Simulation summary

the O-site N dopant in low-density a-InGaZnO4 (5.24 g/cc) (at an O site with original bond lengths of 1.82 and 1.89 Å (Ga–O) and 2.03 Å (Zn–O)) was studied in r2SCAN meta-GGA (remark: a learned potential made the glass; not checked against measurements, and a related check on crystals missed; a single hole may be bound too weakly; one site in one model; the holes would rather be in the valence band), where its transition level below conduction band (+1/0) equals 1.35 eV and its transition level above valence band (+1/0) equals -0.11 eV.
a single F-for-O substitution in an amorphous oxide with cation composition In:Ga:Zn = 2:1:3 (O site with Ga–O = 1.78 Å and Zn–O = 1.88, 1.97 Å before defect formation) was studied in HSE06 hybrid DFT (remark: a learned potential made the glass; not checked against measurements; one site in one model), where its transition level below conduction band (+1/-1) equals -0.69 eV.
Within DD-PBE0, a single N-for-O substitution in an amorphous oxide with cation composition In:Ga:Zn = 1:4:1 (in place of an O atom that had three Ga nearest neighbors at 1.80, 1.81 and 2.03 Å) (remark: a learned potential made the glass; not checked against measurements, and a related check on crystals missed; a single hole may be bound too weakly; one site in one model) is found to have a transition level below conduction band (0/-1) of 1.02 eV and a transition level above valence band (0/-1) of 2.94 eV.
Within HSE06 hybrid DFT, O_i in a-In-Ga-O (In:Ga = 1:2) (peroxide-type site, coordination in charge state 0: O_a (Ga 1.95 Å, In 2.18 Å), O_b (In 2.14 Å, In 2.15 Å)) (remark: a learned potential made the glass; not checked against measurements, and a related check on crystals missed; the RPA puts such levels lower in energy; one site in one model; includes a lasting rearrangement of the glass) is found to have a transition level below conduction band (0/-2) of 0.97 eV.
Within HSE06 (relaxed in HSE06), O interstitial in amorphous Ga2O3 (at a site where it relaxes in charge state 0 to a peroxide ion, with O–Ga bonds of 1.95 and 1.97 Å on one O and 1.91 and 2.03 Å on the other) (remark: a learned potential made the glass; not checked against measurements, and a related check on crystals missed; the RPA puts such levels lower in energy; one site in one model) is found to have a transition level below conduction band (0/-2) of 1.62 eV.
a single F-for-O substitution in an amorphous oxide with cation composition In:Ga:Zn = 4:2:3 (at the oxygen site bound to gallium at 1.89 and 1.92 Å and to indium at 2.29 and 2.30 Å prior to defect formation) was studied in HSE06 hybrid DFT (remark: a learned potential made the glass; not checked against measurements; one site in one model), where its transition level below conduction band (+1/-1) equals -1.06 eV.
Within HSE06 (relaxed in HSE06), a single Cl-for-O substitution in an amorphous oxide with cation composition In:Ga:Zn = 1:1:2 (mean across sites) (remark: a learned potential made the glass; not checked against measurements; some of its traps are shallow in r2SCAN, and may ionise in a larger cell) is found to have a transition level below conduction band (+1/-1) of -0.77 eV.
Within DD-PBE0, a peroxide center from intrinsic hole trapping in amorphous In2O3 (q = +2) (in the few-Å vicinity of a VBM O atom, initially threefold coordinated by In (2.06, 2.15, 2.17 Å)) (remark: a learned potential made the glass; not checked against measurements, and a related check on crystals missed; one site in one model) is found to have a transition level below conduction band (+2/0) of 1.18 eV and a transition level above valence band (+2/0) of 1.36 eV.